- 4H-SiC, defect pair of vanadium incorporated on the silicon sublattice and a fluorine interstitial defect, 4H polytype, charge -1, spin 1/2, on the hexagonal site of Si, about Cs symmetry, nucleus: Si with 1 F at 1.88 Å and 4 C at 1.91 to 1.94 Å, 3.08 Å from the atom with the most spin, mean of 2 alike: r²SCAN on HSE06 geometries (remark: the isotropic part lacks core polarization) isotropic part of the ²⁹Si hyperfine tensor -31.7 MHz, ²⁹Si dipolar hyperfine coupling T (A∥ = a_iso + 2T) -1.92 MHz
- diamond cubic Si, Ca_i center, charge 0, spin 1, about C3v symmetry, nucleus: Si with 4 Si at 2.34 to 2.36 Å, 4.56 Å from the atom with the most spin, mean of 6 alike: HSE06 (remark: probably depends on the cell's size; rough, as it's sensitive to the k-mesh; the isotropic part lacks core polarization) isotropic part of the ²⁹Si hyperfine tensor -17.3 MHz, ²⁹Si dipolar hyperfine coupling T (A∥ = a_iso + 2T) 0.07 MHz